Crystal  Symmetry  Functional  Formation energy [eV per atom]
Mg11GdSi12O36  Pmm2  r²SCAN0  -2.84